Simulation summary

crystal; case; theory; remark; decadic logarithm of the uptake rate ratio r(Mo(110))/r(SiO2) at 150 °C; decadic logarithm of the uptake rate ratio r(Mo(110))/r(SiO2) at 250 °C; decadic logarithm of the uptake rate ratio r(Mo(110))/r(SiO2) at 350 °C
clean molybdenum (110) versus OH-terminated amorphous SiO2 (4.1 OH/nm²); "initial uptake of Mo(CO)6 after the inhibitor 1-hexyne (100 Pa; a full layer wherever it stays), precursor pressure of 10 Pa"; transition-state theory on r2SCAN+rVV10 (no better than guessing on published processes); "this method missed its lab check on sticking probabilities; first steps on ideal surfaces, not a film's selectivity; one patch of a glass that a learned potential made; the slab has a lower form; this approach missed its lab check on selectivity; uptake on Mo(110) may be too low"; -61.9; -50.6; -43.0